Au1 Ni5 Pd2 in Cmmm by DFT (PBEsol) → energy of mixing from Ni3Pd and Au3Pd in the I4/mmm structure 53.40 meV/atom, Poisson's ratio (Hill average) 0.335, longitudinal speed of sound in a polycrystal 5.142 km/s, transverse speed of sound in a polycrystal 2.563 km/s, elastic Debye temperature 369.8 K